Simulation summary

orthorhombic Zn₂MnPN₄ (Fmm2), substitutional aluminum impurity at the zinc site, 1/8 substitution / HSE06 / calculated widest gap in the density of states around EF 1.907 eV / calculated energy gap between occupied and unoccupied states 0.000 eV
tetragonal Co₄NiSi₁₀ (I4/mmm), substitutional manganese impurity at the cobalt site (site 1 of 2), 12.5% Mn-doped / PBEsol / a-axis lattice constant 3.765 Å / lattice parameter c 26.73 Å / average bond length at the dopant site (8 nearest neighbors) 2.314 Å / relative variation of the volume per atom 0.662 %